Simulation summary

1. η-AuSn4 in Ccce, orthorhombic: DFT-r2SCAN calculated density 8.75 g/cm^3, formation energy with respect to competing phases 80 meV/atom, cohesive energy per atom 3.27 eV atom⁻¹, density of states at the Fermi level 0.43 per eV per atom [lab value: AuSn4 (η, PtSn4 type, Aea2): density = 9.2 g/cm³]